MnAl3Sb3Se in R3m by DFT-HSE06 -> FM stabilisation energy against the most favourable competing order -22 meV per magnetic atom